Computed values

According to BEEF-vdW on rescaled rev-vdW-DF2 geometries, Ge_Ir in Ir(100) (site depth 3.8 Å) (remark: the same calculation in rev-vdW-DF2 missed its lab check on pure metals; the real surface reconstructs, unlike this one) has a reaction energy ΔE for host + Ge(s) → Ge-substituted host + Ir(s) of 0.52 eV.
According to PBE0-D3(BJ), gaseous Co(MeCp)(C2H4)2 has an electric dipole moment of 1.04 D, a HOMO energy level of -5.72 eV, a calculated HOMO/LUMO gap, ΔE_H-L of 5.27 eV, a ZPE of 583.9 kJ mol⁻¹, a standard-state entropy at 298 K of 434 J/(mol K) and a harmonic vibrational frequency of the most intense IR band of 3141 cm⁻¹.
According to PBE0-D3(BJ), the gas-phase reaction Te(SiMe3)2 → Te(SiMe3) + SiMe3 has a r(Te-Si), leaving ligand, reactant geometry of 2.511 Å, a Wiberg-Mayer bond order to the leaving group (total) of 0.95, a relaxed force constant of the bond that breaks of 154 N/m, an atoms-in-molecules (AIM) charge on the leaving ligand in the reactant of 0.50 e and a vertical bond dissociation energy, electronic energy only of 313 kJ mol⁻¹.
According to rev-vdW-DF2//r2SCAN+rVV10, trifluoroacetylacetone (enol) adsorbed on a free monolayer of MoS2 (coverage 0.72 per nm², intact) (remark: not checked against measurements) has an adsorbate binding energy E_b (more negative = stronger binding) of -0.50 eV.
At the r2SCAN level, interstitial Cl in TaC (space group Fm-3m) (most stable site, Cl takes a site of C and pushes that atom out, Cl next to 6 C and 6 Ta, host C displaced off the lattice sites) (remark: rough, from a coarse k-mesh) shows a relaxation volume of 22.3 Å3.
At the r2SCAN+rVV10 level, the reaction Al* + 3 F* + Ga(NMe2)3(g) → Al vacancy + AlF2(NMe2)(g) + GaF(NMe2)2(g) at a top Al atom (originally bonded to 3 F and 3 O) on fluorinated α-Al2O3(0001), with 10.2 F per nm² (in a rebuilt form of the surface, 1.37 nm² cell) (remark: this method missed its lab check on which materials etch; the starting site has a lower form; the surface has many rebuilt forms, and lower ones may exist) shows an overall reaction energy per removed atom of 4.88 eV.
According to harmonic transition-state theory on r2SCAN+rVV10//rev-vdW-DF2, the reaction AlH3F* + WOF3* → WHOF3* + AlH2F* on W(110) (remark: the same calculation in rev-vdW-DF2 missed its lab check on barriers; the saddle is only one stage's, and another may be higher; DFT didn't follow the whole path) has a log10 of the forward reaction rate per site in s⁻¹ at unit coverages and 200 °C of -0.9, a log10 of the forward reaction rate per site in s⁻¹ at unit coverages and 300 °C of 1.5, a log10 of the forward reaction rate per site in s⁻¹ at unit coverages and 400 °C of 3.3 and a log₁₀(k_−1/s⁻¹), reverse step, per site with θ = 1 for each reacting adsorbate, T = 300 °C of 7.5.
At the HSE06-D3(BJ)//r2SCAN+rVV10 level, the reaction N (adatom) + P (top layer) → N (top layer) + P (adatom) (an adatom's exchange into the top layer) on clean (110) surface of InP (1.47 nm² cell) (remark: not checked against measurements; its electronic state is in doubt) shows an activation barrier relative to an intermediate of 2.35 eV and a reverse activation barrier with an intermediate as starting state of 2.11 eV.
According to LDA, rutile TiO2 with 1 In for Ti and 1 F for O in 8 formula units (lowest arrangement found, stress-free, space group Cm, the ideal rutile cell's axes a ≤ b) (remark: the same calculation in PBEsol on the r2SCAN+rVV10 structure missed its lab check) has an a-axis high-frequency permittivity ε_∞ of 6.51, a high-frequency dielectric constant along b of 6.51 and an ε_∞ along c of 7.33.
According to r2SCAN, Cu_Al in CsCl-type RuAl (remark: not checked against measurements) has a relaxation volume of -1.4 Å3, a dE_f/dε for biaxial strain in the (001) plane, tension positive of 21 meV/% and a strain derivative of the defect formation energy under uniaxial tension along [100] of 7 meV/%.
At the RPBE//rev-vdW-DF2 level, SiClF3 adsorbed on Si-terminated tetragonal WSi2(112) (remark: the same calculation in rev-vdW-DF2 missed its lab check) shows an adsorption energy ΔE_ads (exothermic negative) of 0.12 eV and a ΔE_form (ref. HF(g), SiH4(g), HCl(g), H2(g)) of -4.04 eV.
According to rev-vdW-DF2, Mn/W2N(001) (single adatom, clean surface, tetragonal β-Mo2N structure type) (remark: the surface is metastable, as it has a lower form) has a shortest distance to an N atom at the transition state of the lowest-barrier hop of 2.43 Å, an adatom height at the transition state of the easiest hop, relative to the clean surface's outermost atom of 1.80 Å, a Bader partial charge at the lowest-barrier hop's transition state of 0.21 e and a magnitude of the adatom's Hirshfeld magnetic moment (spin only) at the easiest hop's transition state of 4.13 μB.
According to detailed balance with unit sticking on rev-vdW-DF2, SiH4 on Ru/Si-terminated RuSi(110) (CsCl prototype) (remark: this method missed its lab check on binding energies; some starts fell apart, so it may be short-lived) has a base-10 logarithm of the desorption rate constant in s⁻¹ at 200 °C of -0.4, a base-10 logarithm of the desorption rate constant in s⁻¹ at 300 °C of 2.4 and a base-10 logarithm of the desorption rate constant in s⁻¹ at 400 °C of 4.4.
At the ωB97M-V/C-PCM//B3LYP-D4 with no outer waters level, [TaO(OH)3(H2O)2](aq) + C2H4O3 ⇌ [Ta(C2H2O3)(OH)3(H2O)](aq) + 2 H2O (ligand, in any protonation state: glycolate) (remark: not checked against measurements, and ωB97M-V/SMD's mean absolute error on binding constants is 8.1 log units) shows a log K_eq at 25 °C of 11.6.
According to PBEsol, the perovskite phase of SrTiO3 ((111) film at -1% biaxial strain, space group P1, pseudocubic axes a ≤ b ≤ c) (remark: not checked against measurements; functionals disagree on whether it's polar; its symmetry isn't settled; omits the quantum motion that keeps real SrTiO3 non-polar) has an average polar displacement of Ti along a of 0.029 Å, an average polar displacement of Ti along b of 0.028 Å and an average polar displacement of Ti along c of 0.006 Å.
At the RPBE + harmonic transition-state theory on rescaled rev-vdW-DF2 geometries and vibrations level, H out-diffusion at Si-terminated NiSi2(111) (the most weakly bound atom of an adsorbed layer of 9.8 H atoms/nm² (5 per cell), with the others left on the surface, from its most stable site up to 2.58 Å deep to that on the surface, no tunneling) (remark: not checked against measurements) shows a log₁₀(k/s⁻¹) at 200 °C of 9.7, a log₁₀(k/s⁻¹) at 300 °C of 10.3 and a log₁₀(k/s⁻¹) at 400 °C of 10.7.
At the optB88-vdW//r2SCAN+rVV10 level, the reaction RuO4 → RuO3* + O* at a full inhibitor layer of butanal (bound by butanal → C4H7O* + ½ H2; 3.8 per nm²) on bare ruthenium(0001) (1.57 nm² cell) (remark: not checked against measurements; the inhibitors move aside, over an unknown barrier; the top may be a constrained point on the way into the layer) shows an E_TS relative to the separated reactants of -0.47 eV and a ΔE‡ shift of the TS level by the inhibitor (inhibited − uninhibited, best site on each) of 4.09 eV.
According to r2SCAN+rVV10, Hf(NEt2)4 adsorbed on hydroxylated monoclinic HfO2(-111), with 2.3 terminal OH and 2.3 bridging OH per nm² (coverage 0.57 per nm², intact) (remark: at best metastable, as a reacted form is lower in r2SCAN+rVV10) has a shortest interfacial H-Hf bond, adsorbate H to substrate Hf of 2.34 Å, a shortest interfacial Hf-O bond, adsorbate Hf to substrate O of 2.31 Å, a shortest H···N hydrogen-bond distance (surface O-H donor) of 1.93 Å, a largest Hf-N bond length change, adsorbed minus free molecule of 0.079 Å, a largest C-H bond length change, adsorbed minus free molecule of 0.027 Å and a largest C-N bond length change, adsorbed minus free molecule of 0.018 Å.
According to LAK on r2SCAN geometries, a Zn atom (bonded to 4 O; to 5 O without the defect; 2.91 Å from the defect) at an O vacancy (charge 0; the missing O was bonded to 1 Ga and 3 Zn; nearest metals Zn at 1.4 Å, Zn at 1.6 Å, Zn at 2.0 Å, Ga at 2.5 Å and Zn at 2.9 Å) in In-Ga-Zn oxide (amorphous, 1:3:6 metal atomic ratio) (remark: such values missed their lab check; a learned potential made the glass) has a ⁶⁷Zn NQCC (C_Q) of 43.5 MHz.
At the ωB97M-V//ωB97X-D3(BJ) level, the gas-phase dissociative electron attachment e⁻ + MoCl2(PMe3) → MoCl(PMe3)⁻ + Cl (remark: not checked against measurements) shows a thermochemical threshold at 0 K of 3.65 eV.
At the HSE06-D3(BJ)//r2SCAN+rVV10 level, the etch step (*Si)SiF3 + H2O(g) → *SiH + SiF3(OH)(g) (H2O breaking the last Si-Si back bond; once the site has reacted with 2 F2) on fluorine-terminated silicon (111) with one Si-F bond per top-layer atom (1.15 nm² cell) (remark: an adsorbed atom starts beneath the surface; its k-points omit Γ, so the gap may be too wide) shows a calculated HOMO–LUMO gap of the thin slab before the step, including surface states of 1.94 eV, an E_HOMO (slab, before reaction, vs. vacuum) of -7.45 eV and a pre-reaction lowest unoccupied energy level of the slab with respect to vacuum of -5.51 eV.
According to HSE06 (partly with r2SCAN force constants) + T-matrix and Boltzmann transport, Co on Ga's site in ZnInGaO4 (space group R3m) (ordered model, neutral, 2 unpaired electrons, 1e20 defects/cm³) (remark: the same calculation in r2SCAN missed its lab check; leaves out scattering by the defect's spin or reorientation; the real, disordered material conducts heat much less well) has an average inverse phonon lifetime due to defects at 0.5 THz of 0.0016 ns⁻¹, an average inverse phonon lifetime due to defects at 1 THz of 0.019 ns⁻¹, an average inverse phonon lifetime due to defects at 1.5 THz of 0.086 ns⁻¹, an average inverse phonon lifetime due to defects at 2 THz of 0.25 ns⁻¹, an average inverse phonon lifetime due to defects at 3 THz of 16 ns⁻¹ and an average inverse phonon lifetime due to defects at 4 THz of 6.2 ns⁻¹.
According to one-shot HSE06 on r2SCAN+rVV10 orbitals and geometries, a freestanding (100)-oriented film of rocksalt MgO (Fm-3m, 8 cation layers thick) (2×2 cell, with 2 HCl taken up on each face per 35 Å² cell) (remark: not checked against measurements; sensitive to the arrangement of H) has an ionisation energy change ΔIE from the bare film (bulk band-edge reference, two-face average) of 3.46 eV.
At the transition-state theory with Eckart tunneling on CCSD(T)//ωB97X-D3(BJ) level, the bimolecular gas-phase insertion step SiH2 + SiH4 → Si2H6 (remark: the same calculation in ωB97M-V missed its lab check on rates; part of the path wasn't followed, so the barrier may be higher; overstated, as the saddle lies below the reactants; may be far slower at low pressure) shows a base-10 logarithm of the limiting high-pressure rate constant k_∞ in cm³ molecule⁻¹ s⁻¹ at 100 °C of -9.4, a base-10 logarithm of the limiting high-pressure rate constant k_∞ in cm³ molecule⁻¹ s⁻¹ at 200 °C of -9.6, a base-10 logarithm of the limiting high-pressure rate constant k_∞ in cm³ molecule⁻¹ s⁻¹ at 300 °C of -9.9 and a base-10 logarithm of the limiting high-pressure rate constant k_∞ in cm³ molecule⁻¹ s⁻¹ at 400 °C of -10.1.
At the PBEsol level, atomic site-swapping disorder in cubic intermetallic Al2Sc (space group Fd-3m, cubic) (long-range order parameter 0.76, where 1 is ordered and 0 random) shows an atomic RMSD from ideal lattice sites of 0.14 Å and a largest principal strain against the perfect crystal at equal volume (in any cell, uncertain by up to 2 points) of 0.4 %.
According to DLPNO-CCSD(T)/CBS//B3LYP-D4 plus ωB97M-V/SMD solvation, the aqueous cleavage of the Si-Si bond of SiH(SiH3)2-SiH3 (a cluster model of silicon) by HF (3 further explicit waters, etchant at 1 mol/L, direct path with no adduct) (remark: this method missed its lab check) has a Gibbs free energy of activation ΔG‡ at 25 °C for the greatest climb from the reactants or any previously reached minimum of 135.5 kJ mol⁻¹ and a log10 of the pseudo-first-order Eyring rate constant per bond in s⁻¹ at 25 °C and 1 mol/L etchant of -10.9.
At the r2SCAN on r2SCAN+rVV10 geometries level, the reaction Zr-O + H2O → Zr-OH + H-O of one molecule with one Zr-O bond in non-crystalline ZrSiO4 (at one 2.02 Å bond picked for a low product, with the attacked Zr bonded to 6 O, and the leaving O to 3 Zr at angles of 92° and 159° to the bond) (remark: not checked against measurements; a learned potential made the glass; other bonds change too; the search is unsure in glasses with a metal) shows an energy of the pre-reaction complex relative to the gas-phase molecule and the bare glass of -0.91 eV.
At the ωB97M-V//ωB97X-D3(BJ) level, the gas-phase dissociation Te(OEt)2⁻ → Te(OEt) + OEt⁻ (remark: not checked against measurements) shows an energy of dissociation at 0 K of 1.91 eV.
According to r2SCAN+rVV10 + transition-state theory with a kT/h prefactor, a regular Si-O bond near the interface of HfO2/SiO2 on Si0.75Ge0.25(001) strained to Si (0.5 Å into the amorphous SiO2 from interface 1, the upper (001) face of Si0.75Ge0.25 against SiO2, total charge 0, reaction: Si-O + H2 → Si-H + H-O) (remark: one path at one site in one model; may include a change elsewhere in the stack; the reactants have a lower arrangement; not checked against measurements) has a common logarithm of the forward rate coefficient in s⁻¹, with zero-point correction, at 125 °C of -12.0 and a common logarithm of the forward rate coefficient in s⁻¹, with zero-point correction, at 400 °C of -1.6.
According to transition-state theory on rev-vdW-DF2//r2SCAN+rVV10, the reaction TiBr4 → TiBr3* + Br* on bare copper(111) (0.88 nm² cell, gas at 10 Pa) (remark: this method missed its lab check on sticking probabilities; a lower path may exist; a structure isn't fully relaxed) has an Arrhenius parameter E_a for the rate constant from the adsorbed state at 250 °C of 0.13 eV, a lg(k/s⁻¹) for the reaction starting from the adsorbed state, 250 °C of 11.3, a log10 of the backward rate constant (s⁻¹) at 250 °C of 10.4 and a log10 of the forward turnover frequency in s⁻¹ at 250 °C, neglecting the reverse reaction of 4.1.
According to r2SCAN+rVV10 on rescaled rev-vdW-DF2 geometries, N in place of one Si atom 1.9 Å below the Si-terminated PtSi(011) surface (axes b < a < c, N relaxes off the site) (remark: the same calculation in rev-vdW-DF2 missed its lab check on pure metals; metastable, as a structure with a displaced host atom lies lower) has a substitution energy of N for Si (N referenced to gas-phase NH3 minus 3/2 H2, Si to solid Si) of 3.54 eV.
According to r2SCAN, an O atom (bonded to 3 In and 1 Ga; to 2 In and 1 Ga without the defect; 3.07 Å from the defect) at an O vacancy holding one H (charge +1; as H on metal; the missing O was bonded to 1 In, 1 Ga and 1 Zn; nearest metals Zn at 1.8 Å, Ga at 2.0 Å, In at 2.7 Å, Zn at 3.3 Å and Zn at 3.4 Å) in In-Ga-Zn oxide (amorphous, 5:1:6 metal atomic ratio) (remark: such values missed their lab check; a learned potential made the glass) has a C_Q(¹⁷O) of -4.10 MHz and an asymmetry parameter η of the electric field gradient tensor of 0.57.